Computed values

NaBe4As3 in P4/mmm, Hg on the Na site (HgNa), 1 in 8 | HSE06 | computed largest E_g near the Fermi energy: 0.768 eV | computed gap between the highest occupied and lowest unoccupied levels: 0.000 eV
corundum-type vanadium(III) oxide, (10-11) slab, 4.0 Å film | BEEF-vdW | density of electronic states g(E) within roughly 0.2 eV on either side of the Fermi level: 0.366 states/eV per atom | spin polarization around the Fermi energy: 73.49 % | maximum atom-resolved spin moment: 1.507 Bohr magnetons
Hf2IrSi2 in P4/mbm | LDA | density of electronic states g(E) within roughly 0.2 eV on either side of the Fermi level: 0.420 states/eV per atom
Ba5Mg4In4 in C2/m, (101) surface, 9.4 Å film | r²SCAN+SOC | computed bandgap: 0.00 eV
NiCdF6 in R-3, Zn on the Cd site (ZnCd), 1 in 4 | r²SCAN | lattice parameter a: 4.908 Å | unit cell dimension c: 13.69 Å | mean dopant–neighbour distance over the 6 closest atoms: 2.048 Å | relative variation of the volume per atom: -2.450 %
YAu5 in F-43m, neutral missing Y atom (VY), 24-atom cell, Y-rich | LDA (remark: doubtful: it includes the strain energy of another functional's geometry) | E_f: 4.30 eV
RhNiSi2Ge2 in Cm | optPBE-vdW | density of electronic states g(E) within roughly 0.4 eV on either side of the Fermi level: 0.314 states/eV per atom
Fr2Pd3Te4 in Fmmm | PBEsol | formation enthalpy: -0.62 eV per atom